Computed values

| compound | symmetry | system | method | bulk modulus K [GPa] | measured |
|---|---|---|---|---|---|
| Ge4NiRuY2 | Amm2 | - | DFT (PBEsol) | 112 | - |
| AlHfN4Ti2 | P2/m | - | PET-OMat-S (machine-learned potential) | 250 | - |
| uranium arsenide | P63/mmc | initial structure: NiAs type | DFT-LDA | 93 | UAs (6-coordinated, Fm-3m): bulk modulus 100.7 GPa |
| Ag2HgSeSiTe3 | Cm | - | MACE-MPA-0+D3(BJ) (machine-learned potential) | 42 | - |